Within PET-OMAD-S+D3(BJ) (machine-learned potential), the point defect Se_{Hg}^0 (site 3 of 3) in Hg6CdSeTe6 [Imm2] (28-site supercell, all Δμ = 0 relative to the elemental phases) is found to have an E_form of 1.10 eV. Within r²SCAN, a neutral Si vacancy (site 1 of 2) in LuSi2NbO8 [I-4] (60-atom cell, from the pure elements) is found to have an E_form of 12.86 eV. The point defect V_{Ag}^0 in SnAg2Au9 [P4/mmm] (24-site supercell, all Δμ = 0 relative to the elemental phases) was studied in r²SCAN, where its E_form equals 0.67 eV. The point defect V_{Pd}^0 (12-fold site) in Sn2Pd6Te [P-62m] (27-site supercell, all Δμ = 0 relative to the elemental phases) was studied in r²SCAN+SOC, where its E_form equals 0.67 eV. Within GGA-PBEsol, the point defect S_{i}^0 in SnZr4S8 [R-3m] (26-site supercell, all Δμ = 0 relative to the elemental phases) is found to have an E_form of 0.96 eV. The point defect C_{i}^0 in RhIr2Nb [P4/mmm] (32-site supercell, all Δμ = 0 relative to the elemental phases) was studied in HSE (remark: doubtful: it includes the strain energy of another functional's geometry), where its E_form equals 1.47 eV. Within MACE-MPA-0 (machine-learned potential), the point defect V_{Ru}^0 in Al5RuTaTi [P4/mmm] (32-site supercell, all Δμ = 0 relative to the elemental phases) is found to have an E_form of 1.21 eV. Within SevenNet-0 (machine-learned potential), the point defect V_{Cl}^0 (2-fold site) in GeFCl [P1] (36-site supercell, all Δμ = 0 relative to the elemental phases) (remark: doubtful: it includes the strain energy of another functional's geometry) is found to have an E_form of 2.33 eV. The point defect V_{O}^0 (site 5 of 5) in MnZnSiO5 [P-1] (32-site supercell, all Δμ = 0 relative to the elemental phases) was studied in GGA-PBEsol (remark: not the ground state), where its E_form equals 3.24 eV. A neutral Ge interstitial in Ge7Si [Pm] (64-atom cell, Ge-rich) was studied in r²SCAN, where its E_form equals 3.72 eV. Within GGA-PBEsol, the point defect P_{i}^0 in Al7P2As5 [I-4m2] (70-site supercell, all Δμ = 0 relative to the elemental phases) is found to have an E_form of 2.68 eV. Within r²SCAN+rVV10, the point defect V_{Ni}^0 (next to 4 Co, 6 Fe and 2 Ni) in Ni3Co3Fe4 [Pm] (40-site supercell, all Δμ = 0 relative to the elemental phases) (remark: doubtful: it includes the strain energy of another functional's geometry) is found to have an E_form of 1.48 eV. The point defect V_{Pt}^0 in Al4Pt2Co [R-3m] (28-site supercell, all Δμ = 0 relative to the elemental phases) was studied in HSE (remark: doubtful: it includes the strain energy of another functional's geometry), where its E_form equals 3.98 eV. Within AM05, the point defect Ga_{Sb}^0 (site 2 of 3) in AlGa4As2Sb3 [Cm] (30-site supercell, all Δμ = 0 relative to the elemental phases) (remark: doubtful: it includes the strain energy of another functional's geometry) is found to have an E_form of 1.32 eV. Within optB86b-vdW, the point defect Si_{Co}^0 in ThCr2Si2-type Co2SrSi2 (25-site supercell, all Δμ = 0 relative to the elemental phases) (remark: doubtful: it includes the strain energy of another functional's geometry) is found to have an E_form of 1.40 eV. The point defect V_{Cs}^0 in Hg3Cs2I8 [Cm] (26-site supercell, all Δμ = 0 relative to the elemental phases) was studied in PET-OMat-S (machine-learned potential), where its E_form equals 4.06 eV. Within SevenNet-0 (machine-learned potential), the point defect V_{N}^0 (next to 5 Sc and 1 Y) in InSc4Y2N7 [C2/m] (42-site supercell, all Δμ = 0 relative to the elemental phases) is found to have an E_form of 3.95 eV. The point defect In_{Se}^0 (site 2 of 3) in a sheet of In8Te2Se3S3 (32-site supercell, all Δμ = 0 relative to the elemental phases) was studied in GGA-PBEsol, where its E_form equals 2.42 eV. Within GGA-PBEsol, the point defect V_{Pd}^0 in PdFe3Ti4 [P4/mmm] (32-site supercell, all Δμ = 0 relative to the elemental phases) is found to have an E_form of 1.26 eV. Within HSE, the point defect H_{i}^0 in Ge3Si5 [P-4m2] (Ge-rich limit, 32-atom supercell) (remark: doubtful: it includes the strain energy of another functional's geometry) is found to have an E_form of 1.91 eV. The point defect V_{S}^0 (site 4 of 4) in Ti3S4Se2 [P3m1] (36-site supercell, all Δμ = 0 relative to the elemental phases) was studied in optB88-vdW (remark: doubtful: it includes the strain energy of another functional's geometry), where its E_form equals 3.26 eV. Within GGA-PBEsol, the point defect La_{i}^0 in PdLa2As2 [P6_3/mmc] (30-site supercell, all Δμ = 0 relative to the elemental phases) is found to have an E_form of 1.63 eV. Within PET-OMat-S (machine-learned potential), the point defect Zr_{V}^0 in Al3VZr2 [R-3m] (24-site supercell, all Δμ = 0 relative to the elemental phases) is found to have an E_form of 0.41 eV. The point defect V_{As}^0 in Mg4As3 [I-43d] (Mg-rich limit, 56-atom supercell) was studied in optB88-vdW (remark: doubtful: it includes the strain energy of another functional's geometry), where its E_form equals -1.32 eV.